Computed values

Crystal; Space group; Case; Functional; Remark; Result
MgHfO3; P4mm, No. 99; on the lattice of MgTiO3; SCAN; doubtful; hole mass (harmonic mean over directions) 1.376 m_e
Li8SnO6; R-3, No. 148; -1% biaxial strain in the (10-10) plane; PBEsol; doubtful; hole mass (harmonic mean over directions) 2.034 m_e
ordered Mg0.5Cd0.5Te; P3m1, No. 156; -1.5% biaxial strain in the (0001) plane; r²SCAN; -; hole mass (harmonic mean over directions) 0.346 m_e
InAl2As3; P3m1, No. 156; -; PBE+D3; -; hole mass (harmonic mean over directions) 0.159 m_e
SiO2; Pccn, No. 56; +3% biaxial strain in the (100) plane, other dimensions held; PBEsol; -; "hole mass (harmonic mean over directions) 2.676 m_e; energy relative to the unstrained cell 19.73 meV/atom; mean in-plane stress, positive in tension 7.550 GPa"
Na3TlF6; Fm-3m; -; AM05; doubtful; hole mass (harmonic mean over directions) 9.123 m_e
ordered Sn0.5Si0.5O2; F-43m, No. 216; -; PBEsol+U; doubtful; hole mass (harmonic mean over directions) 2.493 m_e
SrCaHf2O6; P4mm, No. 99; -; PBEsol; doubtful; hole mass (harmonic mean over directions) 1.775 m_e
LaScO3; P3m1, No. 156; on the lattice of LaLuO3; SCAN; doubtful; hole mass (harmonic mean over directions) 7.551 m_e
K2Ge2Se5; P21/m; +6.75% shear strain between [001] and [010]; PBE; doubtful: the cell may not be fully relaxed; "hole mass (harmonic mean over directions) 2.792 m_e; energy relative to the unstrained cell 1.054 meV/atom"
ordered Ge0.25Si0.75O2; Immm, No. 71; -; PBEsol; -; hole mass (harmonic mean over directions) 1.254 m_e
NaLiSe; F-43m, No. 216; -2.25% biaxial strain in the (001) plane; PBE; -; "hole mass (harmonic mean over directions) 0.698 m_e; energy relative to the unstrained cell 4.485 meV/atom; mean in-plane stress, positive in tension -1.392 GPa"
ordered In0.5Ga0.5N; P3m1, No. 156; -; r²SCAN; -; hole mass (harmonic mean over directions) 0.243 m_e
Cu2ScAlO4; C2/m; -; r²SCAN; doubtful; hole mass (harmonic mean over directions) 5.324 m_e
Hf2SnS6; -; sheet; WC; -; hole mass (harmonic mean over directions) 0.401 m_e
double perovskite Sr2MgWO6; I4/m, No. 87; -; PBEsol; doubtful; hole mass (harmonic mean over directions) 1.837 m_e